DFT results

When Ge on Si's site at the Si core of the basal 90° Shockley partial in SiC (space group P63mc) (4H polytype, Burgers vector 1/3⟨1-100⟩, line along ⟨11-20⟩, glide plane (0001), core structure: glide set, with the double-period reconstruction, one defect per 12.3 Å of line) is calculated with HSE06 on r2SCAN geometries (remark: the same calculation in r2SCAN missed its lab check in Si), the defect–dislocation binding energy at E_F = E_V + 0.6 eV, positive for attraction is 0.27 eV and the defect–dislocation binding energy at E_F = E_V + 2.91 eV, positive for attraction is 0.26 eV.